DFT results

1. tetragonal Al₂SbP (I4̄2d): r²SCANh electronic contribution to the dielectric constant 8.67, frequency of the lowest Γ-point optical mode 93 cm^-1, max. Gamma-point phonon frequency (incl. LO/TO splitting) 454 cm^-1
2. Ba2Sn3O8 (P21/m): r²SCAN0 electronic contribution to the dielectric constant 3.06, frequency of the lowest Γ-point optical mode 41 cm^-1, max. Gamma-point phonon frequency (incl. LO/TO splitting) 856 cm^-1
3. Ca3MoO6 (P21/c): r2SCAN electronic contribution to the dielectric constant 4.40, frequency of the lowest Γ-point optical mode 85 cm^-1, max. Gamma-point phonon frequency (incl. LO/TO splitting) 780 cm^-1
4. Bi24O33(PO4)2 (P222): r2SCAN electronic contribution to the dielectric constant 5.46, frequency of the lowest Γ-point optical mode 19 cm^-1, max. Gamma-point phonon frequency (incl. LO/TO splitting) 981 cm^-1, average frequency of the IR-active modes 50 cm^-1
5. tetragonal AlNaTe₂ (I4/mcm): B3LYP electronic contribution to the dielectric constant 5.88, frequency of the lowest Γ-point optical mode -37 cm^-1, max. Gamma-point phonon frequency (incl. LO/TO splitting) 342 cm^-1
6. scheelite SrWO4 (I41/a): r²SCANh electronic contribution to the dielectric constant 3.26, frequency of the lowest Γ-point optical mode 76 cm^-1, max. Gamma-point phonon frequency (incl. LO/TO splitting) 951 cm^-1
7. tetragonal SnCdTl₂S₄ (I4̄2m): r2SCAN electronic contribution to the dielectric constant 7.10
8. red lead (Pb₃O₄): r²SCANh electronic contribution to the dielectric constant 4.94, frequency of the lowest Γ-point optical mode 35 cm^-1, max. Gamma-point phonon frequency (incl. LO/TO splitting) 575 cm^-1
9. trigonal Cd₄O₅H₂ (P3̄m1): r2SCAN electronic contribution to the dielectric constant 4.71